Computed values

compound & symmetry & case & method & remark & result \\
\hline
SiH3SiH2SiH2 adsorbed on Si-terminated CoSi2(111) precovered with 2.7 Me-amd per nm² & - & 1.49 nm² cell, Me-amd: N,N'-dimethylacetamidinate & r2SCAN+rVV10//rev-vdW-DF2 & the same calculation in rev-vdW-DF2 missed its lab check on clean surfaces; the layer has a lower arrangement that the search missed & formation energy (against SiH4(g) and H2(g)) -0.78 eV \\
intermediate in the gas-phase ligand-exchange reaction HfI$_4$ + Ga(CH$_3$)$_3$ → Hf(CH$_3$)I$_3$ + Ga(CH$_3$)$_2$I & - & singlet, with both the old and the new bonds, off the path & PW6B95-D3(BJ)//ωB97X-D3(BJ) & not checked against measurements & enthalpy at 298 K relative to the separated reactants -50.9 kJ/mol \\
amorphous InGaZnO$_4$ with a surface OH density of 6.9 nm⁻² & - & band of the O-H stretch of weakly hydrogen-bonded OH bonded to Ga (one mode per cell) at the reacting site before the step O-H* + Si(OEt)4 → O-Si(OEt)3* + EtOH, 1.2 nm² cell & rev-vdW-DF2 & one small patch, and a learned potential made the glass & mean length of the stretching bonds 0.974 Å \\
4H-carborundum & P6$_3$mc, No. 186 & fluorine dopant on a carbon site complexed with antisite carbon on the silicon sublattice ($\mathrm{F_{C}}$–$\mathrm{C_{Si}}$), 4H polytype, charge +2, spin 1/2, on the hexagonal site of Si and the quasi-cubic site of C, about Cs symmetry, nucleus: C with 1 C at 1.57 Å and 3 Si at 1.92 to 1.97 Å, 1.57 Å from the atom with the most spin & r2SCAN on HSE06 geometries & - & net spin on the atom (in its Voronoi cell) -0.002 electrons \\